formula & symmetry & theory & remark & calculated band gap [eV] \\
\hline
Rb2Tm2NpSe6 & C2/m & r2SCAN+rVV10 & 4f levels left out & 1.47 \\
ZnMgS2 & Pmn21 & DFT-HSE06 & - & 3.90 \\
Ca6Si3O11(OH)2 & P-1 & DFT-HSE06 & - & 6.35 \\
Tl3SbBr6 & P42/m & DFT-HSE06 & - & 2.63 \\
Na4NpO4(OH)3·2H2O & P-1 & DFT-HSE06 & - & 3.59 \\
LuHSe & P-6m2 & DFT-HSE06 & - & 2.17 \\
C18H17NO4 & P21 & DFT-HSE06 & - & 3.24 \\
Cs2Rb3TlBr6 & C2/m & DFT-HSE06 & - & 4.77 \\
Ba3BiN & P63/mmc & GW (G₀W₀@r2SCAN) & - & 1.42 \\
Ti2HfLi6N6 & P-3 & DFT-HSE06 & - & 2.62 \\
Ag5AsS5 & C2/m & DFT-HSE06 & - & 0.00 \\
FeMn & P4/mmm & DFT-r2SCAN & - & 0.00 \\